Calculated properties

formula & system & functional & remark & result \\
\hline
amorphous InZnO_x (In/Zn = 1/5) & O atom (bonded to 3 Zn; to 1 In and 3 Zn without the defect; 1.58 Å from the defect) at interstitial H (charge -1; as a hydroxyl; nearest metals Zn at 2.3 Å, Zn at 2.3 Å, In at 2.5 Å, Zn at 2.6 Å and Zn at 2.6 Å) & r2SCAN & such values missed their lab check; a learned potential made the glass; it may ionize in a larger cell; metals trap two of the electrons, and in HSE06 such forms are almost never as stable as charge +1; includes a lasting rearrangement of the glass & quadrupole coupling C_Q of ¹⁷O 2.55 MHz; field-gradient asymmetry η 0.81 \\
amorphous InGaZnO4 (cooled at 3 K/ps) & O atom (bonded to 1 In, 1 Ga and 1 Zn; 3.89 Å from the defect) at an O vacancy holding one H (charge +1; as H on metal; the missing O was bonded to 1 In, 1 Ga and 2 Zn; nearest metals Zn at 1.8 Å, In at 2.2 Å, Zn at 2.3 Å, Zn at 3.0 Å and Ga at 3.1 Å) & HSE06 on r2SCAN geometries & such values missed their lab check; a learned potential made the glass & quadrupole coupling C_Q of ¹⁷O 5.25 MHz \\
amorphous InGaO_x (In/Ga = 1/1) & O atom (bonded to 2 In and 1 Ga at 1.86 to 2.17 Å), pristine, quenched model 2 & LAK on r2SCAN geometries & such values missed their lab check; a learned potential made the glass & quadrupole coupling C_Q of ¹⁷O 5.18 MHz \\
Ga$_2$O$_3$ (amorphous) & O atom (bonded to 3 Ga; 3.26 Å from the defect) at an O vacancy (charge 0; the missing O was bonded to 3 Ga; nearest metals Ga at 1.1 Å, Ga at 1.7 Å, Ga at 2.6 Å, Ga at 3.1 Å and Ga at 3.5 Å) & HSE06 on r2SCAN geometries & such values missed their lab check; a learned potential made the glass & quadrupole coupling C_Q of ¹⁷O 6.86 MHz \\
amorphous mixed oxide of indium, gallium and zinc in the atomic proportions 1:2:1 & O atom (bonded to 2 In, 1 Ga and 1 Zn; 3.96 Å from the defect) at interstitial H (charge -1; as H on metal; nearest metals Zn at 1.6 Å, In at 1.9 Å, Ga at 2.8 Å, In at 2.9 Å and In at 2.9 Å) & r2SCAN & such values missed their lab check; a learned potential made the glass; usually not the lowest form at this charge & quadrupole coupling C_Q of ¹⁷O 2.85 MHz; field-gradient asymmetry η 0.11 \\
amorphous mixed oxide of indium, gallium and zinc in the atomic proportions 2:1:1 & O atom (bonded to 3 In; 3.68 Å from the defect) at interstitial H (charge +1; as a hydroxyl; nearest metals Ga at 2.5 Å, In at 2.6 Å, In at 2.6 Å, Zn at 2.8 Å and In at 2.9 Å) & LAK on r2SCAN geometries & such values missed their lab check; a learned potential made the glass; the sign means little, as η is near 1 & quadrupole coupling C_Q of ¹⁷O -1.78 MHz \\
amorphous mixed oxide of indium, gallium and zinc in the atomic proportions 1:1:2 & O atom (bonded to 1 In and 3 Zn at 1.91 to 2.25 Å), pristine, quenched model 6 & r2SCAN with semicore states & such values missed their lab check; a learned potential made the glass & quadrupole coupling C_Q of ¹⁷O 2.83 MHz \\
amorphous Ga-Zn oxide (Ga:Zn = 2:1) & O atom (bonded to 3 Ga; 3.66 Å from the defect) at an O vacancy holding two H (charge +2; as one H on metal and a hydroxyl; the missing O was bonded to 3 Ga; nearest metals Ga at 1.6 Å, Ga at 2.0 Å, Ga at 2.3 Å, Zn at 3.1 Å and Ga at 3.2 Å) & r2SCAN & such values missed their lab check; a learned potential made the glass & quadrupole coupling C_Q of ¹⁷O 5.50 MHz; field-gradient asymmetry η 0.38 \\
amorphous In2O3 & O atom (bonded to 4 In; 3.88 Å from the defect) at an O vacancy holding two H (charge 0; as two H on metals; the missing O was bonded to 4 In; nearest metals In at 2.1 Å, In at 2.4 Å, In at 2.7 Å, In at 2.8 Å and In at 3.5 Å) & HSE06 on r2SCAN geometries & such values missed their lab check; a learned potential made the glass; includes a lasting rearrangement of the glass & quadrupole coupling C_Q of ¹⁷O -2.20 MHz \\
amorphous In-Ga-Zn oxide (In:Ga:Zn = 2:2:1) & O atom (bonded to 1 In, 1 Ga and 1 Zn; 3.30 Å from the defect) at interstitial H (charge +1; as a hydroxyl; nearest metals Ga at 2.4 Å, In at 2.5 Å, Ga at 2.7 Å, Ga at 2.8 Å and In at 3.2 Å) & HSE06 on r2SCAN geometries & such values missed their lab check; a learned potential made the glass & quadrupole coupling C_Q of ¹⁷O 5.36 MHz \\
amorphous In-Ga-Zn oxide (In:Ga:Zn = 3:2:1) & O atom (bonded to 1 In, 1 Ga and 1 Zn; to 2 In, 1 Ga and 1 Zn without the defect; 2.85 Å from the defect) at an O vacancy (charge 0; the missing O was bonded to 3 In and 1 Ga; nearest metals In at 1.4 Å, Ga at 2.1 Å, In at 2.3 Å, In at 2.6 Å and Zn at 3.3 Å) & r2SCAN & such values missed their lab check; a learned potential made the glass; it may ionize in a larger cell; the sign means little, as η is near 1 & quadrupole coupling C_Q of ¹⁷O -4.23 MHz; field-gradient asymmetry η 1 \\
amorphous In-Ga-Zn oxide (In:Ga:Zn = 5:1:6) & O atom (bonded to 2 In and 2 Zn; 3.65 Å from the defect) at interstitial H (charge +1; as a hydroxyl; nearest metals Zn at 2.5 Å, In at 2.6 Å, In at 2.7 Å, In at 3.1 Å and Ga at 3.2 Å) & HSE06 on r2SCAN geometries & such values missed their lab check; a learned potential made the glass & quadrupole coupling C_Q of ¹⁷O -3.34 MHz \\
amorphous mixed oxide of indium, gallium and zinc in the atomic proportions 10:1:1 & O atom (bonded to 4 In at 2.13 to 2.38 Å), pristine, quenched model 4 & r2SCAN & such values missed their lab check; a learned potential made the glass; the sign means little, as η is near 1 & quadrupole coupling C_Q of ¹⁷O -2.92 MHz; field-gradient asymmetry η 0.97 \\
amorphous In-Zn oxide (In:Zn = 1:2) & O atom (bonded to 1 In and 3 Zn; 3.88 Å from the defect) at an O vacancy (charge +2; the missing O was bonded to 3 In and 2 Zn; nearest metals Zn at 2.2 Å, In at 2.4 Å, In at 2.4 Å, Zn at 2.4 Å and In at 2.6 Å) & LAK on r2SCAN geometries & such values missed their lab check; a learned potential made the glass & quadrupole coupling C_Q of ¹⁷O -2.99 MHz \\
amorphous In-Ga-Zn oxide (In:Ga:Zn = 1:3:2) & O atom (bonded to 3 Ga at 1.84 to 1.90 Å), defect-free, quenched sample 5 & HSE06 on r2SCAN geometries & such values missed their lab check; a learned potential made the glass & quadrupole coupling C_Q of ¹⁷O 5.72 MHz \\
amorphous mixed oxide of indium, gallium and zinc in the atomic proportions 3:1:1 & O atom (bonded to 4 In; 3.49 Å from the defect) at an O vacancy holding one H (charge -1; as H on metal; the missing O was bonded to 3 In and 1 Ga; nearest metals Ga at 1.4 Å, In at 2.0 Å, In at 2.5 Å, In at 3.6 Å and Ga at 3.9 Å) & LAK on r2SCAN geometries & such values missed their lab check; a learned potential made the glass; metals trap two of the electrons, and in HSE06 such forms are almost never as stable as charge +1 & quadrupole coupling C_Q of ¹⁷O -2.88 MHz \\
amorphous InZnO_x (In/Zn = 1/3) & O atom (bonded to 2 In and 2 Zn at 2.00 to 2.16 Å), pristine, quenched model 3 & HSE06 on r2SCAN geometries & such values missed their lab check; a learned potential made the glass & quadrupole coupling C_Q of ¹⁷O 2.59 MHz \\
amorphous mixed oxide of indium, gallium and zinc in the atomic proportions 3:1:2 & O atom (bonded to 3 In and 1 Zn; 3.56 Å from the defect) at interstitial H (charge -1; as a hydroxyl; nearest metals In at 2.6 Å, In at 2.6 Å, Ga at 2.7 Å, Zn at 2.8 Å and In at 3.1 Å) & LAK on r2SCAN geometries & such values missed their lab check; a learned potential made the glass; it may ionize in a larger cell; metals trap two of the electrons, and in HSE06 such forms are almost never as stable as charge +1 & quadrupole coupling C_Q of ¹⁷O 2.18 MHz \\
amorphous InGaO_x (In/Ga = 3/1) & O atom (bonded to 4 In; 3.20 Å from the defect) at interstitial H (charge -1; as H on metal; nearest metals In at 1.8 Å, In at 1.9 Å, Ga at 2.8 Å, Ga at 3.2 Å and In at 3.5 Å) & LAK on r2SCAN geometries & such values missed their lab check; a learned potential made the glass; usually not the lowest form at this charge & quadrupole coupling C_Q of ¹⁷O 3.01 MHz \\
amorphous GaZnO_x (Ga/Zn = 1/1) & O atom (bonded to 2 Ga and 1 Zn; 1.71 Å from the defect) at interstitial H (charge +1; as a hydroxyl; nearest metals Ga at 2.2 Å, Zn at 2.4 Å, Zn at 2.5 Å, Zn at 2.6 Å and Ga at 2.7 Å) & HSE06 on r2SCAN geometries & such values missed their lab check; a learned potential made the glass & quadrupole coupling C_Q of ¹⁷O 4.39 MHz \\